When ScNbO$_4$ (space group #65) (+1.2% shear strain between [100] and [001]) is calculated with SCAN, the hole mass (harmonic mean over directions) is 2.026 m_e, the energy relative to the unstrained cell is 0.719 meV/atom and the shear stress is 1.641 GPa. When LaSb$_5$O$_{12}$ (space group #166) (+1% biaxial strain in the (0001) plane) is calculated with DFT (LDA) (remark: doubtful), the hole mass (harmonic mean over directions) is 2.070 m_e.